1. HfO2 (Pca21), Si on Hf's site next to Y on Hf's site, charge 0, spin 1/2, about C1 symmetry, nucleus: Hf with 7 O at 2.03 to 2.37 Å, 2.05 Å from the atom with the most spin: hybrid DFT (HSE06) (remark: a lower, rearranged state exists; the electron may be partly the host's own; the isotropic part lacks core polarization) isotropic hyperfine coupling constant of ¹⁷⁷Hf -15.5 MHz, axial part (A∥ − A_iso)/2 of the ¹⁷⁷Hf hyperfine tensor -0.52 MHz